Q: What does r²SCAN+rVV10 give for Tl2PrAg3Te4 in Pnma?
A: The density is 7.84 g/cm³ and the energy above competing phases is 10 meV/atom.